With HSE06, we obtain for the Sn_Sb defect in tetragonal LiCu2SbSe4 [I-42m] (1 in every 4 substituted) (remark: doubtful) a calculated largest eigenvalue gap in the neighborhood of the Fermi level of 0.893 eV.
Calculations on the V_As^{0} defect in monoclinic Cd3AsI3 [Pm] (28-site supercell) with HSE06 (remark: doubtful: a hybrid seldom loses a moment, so this one has probably kept a false state from its start) yield a calculated largest eigenvalue gap in the neighborhood of the Fermi level of 1.424 eV, a calculated energy gap between occupied and unoccupied states of 0.000 eV, a total spin magnetic moment of the cell of 0.000 μ_B and a maximum spin magnetic moment on a single atom of 0.000 μ_B.
Calculations on the P_S defect in tetragonal Ga2S2Te [I41md] (1 in every 12 substituted) with vdW-DF-cx yield a calculated energy gap between occupied and unoccupied states of 0.000 eV.
Calculations on a neutral Si vacancy (site 2 of 2) in SnGe3Si [Cm] (30-atom cell, from the pure elements) with PBEsol (remark: doubtful: it relaxed to a cell whose proportions differ from the given one's by over 8%) yield a formation energy of 2.23 eV.
With PBEsol, we obtain for the orthorhombic HgZnS2(100) surface [Pmn21] (9.8 Å thick layer) an electron affinity χ of 4.54 eV.
Calculations on tetragonal Y5Te [P4/mmm] with PBEsol yield a calculated energy gap of 0.00 eV.
Calculations on the (100) surface of Cs2IrCl4Br2 [I4/mmm] (3.7 Å film) with HSE12 yield a magnetic moment of 0.11 μ_B/atom.
With r2SCAN, we obtain for the hexagonal Mn2ZnC(10-10) surface [P63/mmc] (12.2 Å thick layer) a specific surface energy of 2.06 J/m^2.
With SevenNet-l3i5 (machine-learned potential), we obtain for tetragonal Ta5W4Zn [P4/mmm] a Hill-averaged shear modulus G_H of 58.13 GPa, an aggregate Young's modulus Y (VRH) of 161.0 GPa, a C11 of 290.4 GPa, a C12 of 213.3 GPa, a C13 of 204.5 GPa and a C33 of 270.9 GPa.
Calculations on the trigonal HfV3In2C2(11-20) surface [P3m1] (4.6 Å thick layer) with r2SCAN yield a mean nearest-neighbour distance of 2.184 Å, a z_max − z_min of the slab's atomic positions of 3.327 Å and a shortest interatomic distance d_min of 1.891 Å.
Calculations on In substituting for Sr (5-fold site) in Sr3Sn2O7 [Cmcm] (1 in 6) with r2SCAN+D3(BJ)-ATM (remark: doubtful) yield a total spin magnetic moment of the cell of 0.375 μ_B and a maximum spin magnetic moment on a single atom of 0.128 μ_B.
Calculations on the monoclinic Ba2Cu2HfS5(010) surface [C2/m] (5.8 Å thick layer) with PBEsol yield an electron work function of 4.02 eV.
With AM05, we obtain for the Bi_Ge defect in clinopyroxene MnGeO3 (1 in every 8 substituted) (remark: not the ground state) a total spin magnetic moment of the cell of 39 μ_B and a maximum spin magnetic moment on a single atom of 4.471 μ_B.
With HSE06, we obtain for the Br_Te defect in A15 Nb3Te (1 in every 16 substituted) an electronic DOS in a window of about ±0.4 eV centered on the Fermi energy of 0.445 states/eV per atom.
Calculations on orthorhombic InGaSb2 [Pmc21] with HSEsol yield a calculated largest eigenvalue gap in the neighborhood of the Fermi level of 0.349 eV and a calculated energy gap between occupied and unoccupied states of 0.349 eV. In the lab, Ga0.5In0.5Sb (alloy, F-43m) shows a band gap of 0.43 eV.
With vdW-DF-C09, we obtain for N substituting for O (site 1 of 3) in K2S2O5 [P21/m] (1 in 20) (remark: doubtful: it includes the strain energy of another functional's geometry) a substitution energy of 4.04 eV.
With PBEsol, we obtain for Mg3Ga [Pmmn] (remark: doubtful) an electronic DOS in a window of about ±0.4 eV centered on the Fermi energy of 0.408 states/eV per atom.
Calculations on orthorhombic AgBi3O4Br2 [Amm2] with HSE06 yield a length of lattice vector a of 5.537 Å, a b of 5.552 Å and a lattice parameter c of 12.79 Å.
Calculations on the orthorhombic GaAl2As3(100) surface [Pmn21] (12.1 Å thick layer) with PBEsol+D3(BJ) (remark: doubtful: it includes the strain energy of another functional's geometry) yield a specific surface energy of 1.04 J/m^2.
Calculations on the rhombohedral YNi4Ga2Al(10-10) surface [R-3m] (4.6 Å thick layer) with SevenNet-l3i5 (machine-learned potential) yield a specific surface energy of 1.25 J/m^2.
Calculations on the trigonal Pt2PdNi3(11-20) surface [P3m1] (4.0 Å thick layer) with PBEsol yield a specific surface energy of 2.30 J/m^2.
With PBEsol, we obtain for a neutral Np vacancy in CsCl-type NpAs [Pm-3m] (32-atom cell) an electronic DOS in a window of about ±0.4 eV centered on the Fermi energy of 2.377 states/eV per atom, a spin polarization near E_F of 89.15 %, a total spin magnetic moment of the cell of 55.99 μ_B and a maximum spin magnetic moment on a single atom of 3.419 μ_B.
Calculations on rhombohedral Lu2MoWN6 [R3] with r2SCAN yield an average volume per atom of 12.2 Å^3/atom.
With r2SCAN+SOC, we obtain for the Mo_Si defect in tetragonal Hf3Si2 [P4/mbm] (1 in every 12 substituted) an electronic DOS in a window of about ±0.4 eV centered on the Fermi energy of 0.616 states/eV per atom.
With r2SCAN+rVV10, we obtain for the Mn_Ge defect in D03 Fe3Ge (1 in every 8 substituted) an electronic DOS in a window of about ±0.4 eV centered on the Fermi energy of 0.755 states/eV per atom, a spin polarization near E_F of -46.19 %, a total spin magnetic moment of the cell of 60.76 μ_B and a maximum spin magnetic moment on a single atom of 3.151 μ_B.
With r2SCAN, we obtain for hexagonal Sc6CuSe2 [P-62m] an average volume per atom of 19.8 Å^3/atom.
Calculations on monoclinic Mg3SnSTe2Se [Cm] with HSE06 yield an onset energy of strong light absorption (abs. coeff. 10/μm) of 2.269 eV, a reflectance (589 nm) of 34.69 %, a refractive index n (λ = 589 nm) of 3.860, a k at 589 nm of 0.149, a refractive index n (λ = 193 nm) of 1.880 and a k at 193 nm of 2.017.
Calculations on the orthorhombic Cd4HgS5(100) surface [Imm2] (8.3 Å thick layer) with HSE06 yield an electron affinity χ of 4.11 eV.
Calculations on the monoclinic PtPdZn4(100) surface [C2/m] (4.1 Å thick layer) with HSE06 (remark: doubtful: it includes the strain energy of another functional's geometry) yield a specific surface energy of 0.99 J/m^2.
With WC, we obtain for the tetragonal CaAl2Se4(100) surface [I422] (11.2 Å thick layer) an IP of 6.12 eV.
Calculations on the Pt_i^{0} defect in orthorhombic La3Pt4Ge4 [Immm] (pure-element reservoirs, 33-atom supercell) with PBEsol yield a formation energy of 0.03 eV.
Calculations on monoclinic NiV2Se6 [C2/m] with SG4 yield an electronic DOS in a window of about ±0.2 eV centered on the Fermi energy of 0.322 states/eV per atom.